Simulation summary

At the r2SCAN meta-GGA level, Mg4PtCu(100) surface (I422) (film thickness 9.6 Å) shows a work function Φ of 3.36 eV. At the SCAN level, a silicon dopant on a germanium site (site 2 of 2) in ordered Sn0.25Ge0.75Se2 (C2) (8.33% Si substitution) shows a computed widest DOS gap near the Fermi level E_F of 1.979 eV and a computed HOMO-LUMO gap of 1.979 eV. At the SG4 level, Pd2AuSn4(110) surface (C2/m) (film thickness 7.5 Å) shows a work function Φ of 4.18 eV. At the PET-MAD-S 1.6 (machine-learned potential) level, Sc4Rh2Ga (R-3m) shows a softest optical mode frequency at q = 0 (negative if unstable) of 86.39 cm⁻¹. According to MACE-MPA-0 (machine-learned potential), KNa2Sb (Fm-3m) has an atomic volume of 28.8 A^3/atom. According to PET-OMat-S (machine-learned potential), Fe4CoPt3 (I4/mmm) has an isotropic shear modulus μ (Hill approximation) of 71.06 GPa, an E_VRH of 188.6 GPa, a single-crystal elastic constant C11 of 225.9 GPa, a single-crystal elastic constant C12 of 130.7 GPa, a single-crystal elastic constant C13 of 170.3 GPa and a single-crystal elastic constant C33 of 281.7 GPa. According to r2SCAN meta-GGA, MgIn2SiN4 (I-42m) has an atomic volume of 12.9 A^3/atom. At the PET-OMat-S (machine-learned potential) level, an aluminum dopant on a zinc site (next to 2 Ag, 2 Ti and 8 Zn) in TiAgZn6 (P4/mmm) (1 out of 24) shows a substitutional energy of -0.03 eV. According to r2SCAN meta-GGA, a silicon dopant on an arsenic site (site 1 of 3) in GaAl6As7 (R3) (1 out of 28) has a substitutional energy of 2.36 eV. At the r²SCAN+rVV10 level, Li3SbNi2O6(010) surface (C2/m) (film thickness 4.5 Å) shows a surface energy σ of 1.68 J/m2. According to DFT (PBEsol), ScBiO3(010) surface (P21/c) (film thickness 11.1 Å) has an IP of 5.71 eV. According to HSE06 hybrid DFT, GeS2(010) surface (Fdd2) (film thickness 15.0 Å) has a surface energy σ of 0.26 J/m2.